clean Si(100)-p(2×2) with buckled dimers, N atom (in C3H10NSi; bonded to H and Si, and to Si of the surface) of reacted SiMe3(NHSiMe3) (split into C3H9Si (on Si) and C3H10NSi (on Si)), coverage 0.85 × 10¹⁴ cm⁻² / r2SCAN ΔSCF on r2SCAN+rVV10 geometries (remark: not checked against measurements; other products may be lower) / core-level N 1s binding-energy shift (relative to N bonded to H and 2 Si in gaseous SiMe3(NHSiMe3)): -0.66 eV / initial-state part of the N 1s shift (relative to N bonded to H and 2 Si in gaseous SiMe3(NHSiMe3)): 1.25 eV / final-state (screening) part of the N 1s shift (relative to N bonded to H and 2 Si in gaseous SiMe3(NHSiMe3)): -1.91 eV
amorphous SiO2 surface at a coverage of 4.1 OH per nm², N atom (in C12H31MoN4; bonded to 2 C and Mo) of reacted Mo(NtBu)2(NMe2)2 (turned into C12H31MoN4 (with H from the slab, on O)), coverage 0.34 × 10¹⁴ cm⁻² / HSE06 ΔSCF on r2SCAN+rVV10 geometries (remark: not checked against measurements; one small patch, and a learned potential made the glass; the surface is metastable, as it has a lower form; other products may be lower) / core-level N 1s binding-energy shift (relative to N bonded to 2 C and Mo in gaseous Mo(NtBu)2(NMe2)2): -0.10 eV